formula; case; method; remark; quadrupole coupling C_Q of ¹⁷O [MHz]
amorphous InGaZnO4; O atom (bonded to 1 In and 2 Ga at 1.86 to 2.15 Å), defect-free, quenched sample 3; HSE06 on r2SCAN geometries; "such values missed their lab check; a learned potential made the glass; the sign means little, as η is near 1"; -4.31